Computed values

the reaction Al(C2H5)* + H* → Al* + C2H6* on Al/Cu-terminated η2-CuAl(001) (axes b < c < a) was studied in r2SCAN+rVV10//rev-vdW-DF2 (remark: this method puts whole depositions too far uphill), where its Δ<sub>r</sub>E for separately adsorbed species equals -0.19 eV.